Calculated properties

[rev-vdW-DF2] reaction Al(N(CH₃)₂)2(EtCp)* → Al(N(CH₃)₂)2* + (EtCp)* on Al/Ru-terminated RuAl(110): Al-C distance in the transition state (breaking bond) = 2.74 Å, magnitude of the transition state's imaginary frequency (rigid slab) = 195 cm-1, net Bader charge on the adsorbate in the transition state = -0.36 e, zero-point correction to the forward barrier = -0.06 eV
[rev-vdW-DF2] reaction Al(CH₃)I* → AlI* + CH₃* on Al-terminated D0₂₃-ZrAl₃(110): Al-C distance in the transition state (breaking bond) = 2.51 Å, magnitude of the transition state's imaginary frequency (rigid slab) = 90 cm-1, net Bader charge on the adsorbate in the transition state = -0.83 e, zero-point correction to the forward barrier = -0.02 eV